First-principles data

[r2SCAN meta-GGA] tetragonal TiGeSe (#129), ε = +1% along [100], all other strain components zero: calculated energy band gap = 0.00 eV
[DFT (PBEsol)] moganite (silicon(IV) oxide), ε = +3% along [100], all other strain components zero: strain energy Es = 1.787 meV per atom, tension-positive uniaxial stress = 2.043 GPa
[r²SCAN+D3(BJ)] PtNb2Se6 (C2/m): calculated density = 7.169 g/cm^3, average nearest-neighbor distance ⟨dNN⟩ = 2.539 Å, cell parameter a = 13.40 Å, lattice parameter b = 3.552 Å, c = 8.622 Å, lattice parameter β (conventional cell) = 105.3 °
[r2SCAN meta-GGA] orthorhombic ThSeF2 (#59), at the lattice parameters of ThSF2: bulk modulus = 152 GPa
[HSE06 hybrid DFT] LaInS2 (R-3m), +3% biaxial strain in the (0001) plane, other dimensions held: calculated smallest direct gap = 2.681 eV, hole conductivity effective mass (directional harmonic mean) = 0.370 m_0, strain energy Es = 15.88 meV per atom, average in-plane stress (tensile positive) = 2.780 GPa
[DFT-LDA] rhombohedral SnGe3C6 (#160): volume per atom = 11.3 A^3/atom
[PET-OMAD-S (machine-learned potential)] trigonal Pb6SSe3Te2 (#156): Hill shear modulus = 22.34 GPa, Hill-averaged Young's modulus = 57.79 GPa, elastic modulus C11 = 75.75 GPa, elastic modulus C12 = 25.07 GPa, elastic modulus C13 = 39.38 GPa, elastic modulus C33 = 60.12 GPa
[DFT-LDA] monoclinic Cu4TlRbCl4I2 (#6): conduction-band effective mass = 0.69 m_0
[PET-MAD-S 1.6 (machine-learned potential)] monoclinic AgIrS4 (#10): bulk modulus = 59 GPa
[DFT (PBEsol)] tetragonal Co4Fe4N (#139), under +2.4% shear between [110] and [001]: magnetic moment per atom = 1.74 μ_B/atom
[r2SCAN meta-GGA] monoclinic PdPtGeSi (#6): shortest Pt–neighbor distance in the first coordination shell = 2.400 Å, largest Pt–ligand distance in the first coordination shell = 3.079 Å
[r2SCAN meta-GGA] tetragonal La5BaS8 (#82): elastic modulus C33 = 125.8 GPa, elastic modulus C44 = 31.97 GPa, VRH Poisson's ratio = 0.299, longitudinal wave velocity of the polycrystalline aggregate = 4.684 km/s, aggregate shear-wave velocity VS = 2.510 km/s, Debye temperature ΘD from the average sound velocity = 286.1 K
[PET-MAD-S 1.6+D3(BJ) (machine-learned potential)] triclinic Cd2SiGeP3Bi (#1): volume per atom = 23.9 A^3/atom
[HSE06 hybrid DFT] monoclinic In2Te (#8) (remark: doubtful): average DOS within approximately ±0.2 eV of the Fermi level = 0.169 states/eV per atom
[DFT-LDA] Au5Co (Cmmm): magnetic moment per atom = 0.27 μ_B/atom
[PET-OMat-S (machine-learned potential)] Au7AgPdSn3 (Imm2): formation energy per atom = -0.12 eV per atom
[PET-OMat-S (machine-learned potential)] tetragonal Sc5Sb4Se (#87): lowest Γ-point phonon frequency excluding acoustic modes (imaginary reported as negative) = 63.62 cm^-1
[AM05] monoclinic Cd3Zn2SeTe4 (#8): hole conductivity effective mass (directional harmonic mean) = 0.176 m_0
[r2SCAN meta-GGA] hexagonal Ag3Ni2Y3 (#189), -1% (0001) biaxial strain (remark: doubtful: the average over energy may be far from the value at the Fermi level itself, and can even change the other way): average DOS within approximately ±0.2 eV of the Fermi level = 0.663 states/eV per atom
[r²SCAN+rVV10] tetragonal Ni2RuCdC (#123), under uniaxial strain of +1.5% in the [100] direction: volume per atom = 12.0 A^3/atom
[PET-OMAD-S (machine-learned potential)] Ga5Sb2AsTe3 (Pmm2): lowest Γ-point phonon frequency excluding acoustic modes (imaginary reported as negative) = 30.84 cm^-1
[rVV10] orthorhombic SnFI (#62) (remark: doubtful): conduction-band effective mass = 0.54 m_0
[HSE06 hybrid DFT] monoclinic Ag4Y4Se3STe4 (#6): formation energy per atom = -1.30 eV per atom
[MS2] orthorhombic SnZnCdO4 (#51), ε = -3% along [001], all other strain components zero: calculated energy band gap = 0.90 eV
[revTPSS] tetragonal Al2CuPSe2 (#119) (remark: doubtful: it includes the strain energy of another functional's geometry): formation energy per atom = -0.56 eV per atom
[HSE06 hybrid DFT] rhombohedral Zn5MgSe6 (#146), at the lattice parameters of MgCd5Se6: calculated energy band gap = 1.77 eV
[HSE06 hybrid DFT] monoclinic FePTe (#14): calculated energy band gap = 1.89 eV
[r²SCAN+D3(BJ)] SnS2 (R-3m), +1.5% biaxial strain in the (10-10) plane: lattice strain Δd/d0 of the (10-10) planes = -0.499 %
[r2SCAN meta-GGA] HfSn3O8 (C222): calculated density = 6.669 g/cm^3, average nearest-neighbor distance ⟨dNN⟩ = 2.052 Å, cell parameter a = 5.637 Å, lattice parameter b = 10.39 Å, c = 5.636 Å, ⟨d⟩ from the Sn site to its 6 NNs = 2.069 Å
[SCAN+rVV10] cubic AlRuCrHf (#216), AFM ↑↑↓↓: largest local magnetic moment (spin contribution) = 2.840 Bohr magnetons, energy relative to the ferromagnetically initialized state = 213.3 meV per Cr atom
[HSE06 hybrid DFT] cubic Pt2Nb (#227): bulk modulus = 268 GPa
[MACE-MPA-0 (machine-learned potential)] Cu2CdSiSe3Te (Cm): Hill shear modulus = 19.59 GPa, Hill-averaged Young's modulus = 52.28 GPa, VRH Poisson's ratio = 0.335, longitudinal wave velocity of the polycrystalline aggregate = 3.845 km/s, aggregate shear-wave velocity VS = 1.917 km/s, Debye temperature ΘD from the average sound velocity = 220.1 K